First-principles data

| Crystal | Symmetry | Method | Orientationally averaged coefficient of linear thermal expansion α at room temperature from a machine-learned interatomic potential [×10⁻⁶ K⁻¹] | Average coefficient of linear thermal expansion between 300 and 1000 K from a machine-learned interatomic potential [×10⁻⁶ K⁻¹] | Average Grüneisen parameter at room temperature from a machine-learning potential | Thermal pressure coefficient αK_T at room temperature (MLIP) [MPa/K] | Lattice thermal expansion coefficient (1/a)(da/dT) at room temperature with an ML potential [×10⁻⁶ K⁻¹] | MLIP-predicted axial thermal expansion coefficient α_b at room temperature [×10⁻⁶ K⁻¹] |
|---|---|---|---|---|---|---|---|---|
| ThBi2 | P4/nmm | PET-OMat, quasi-harmonic to first order, on a structure that the potential relaxed and DFT didn't | 10.9 | 11.0 | 1.59 | 2.00 | 17.0 | 17.0 |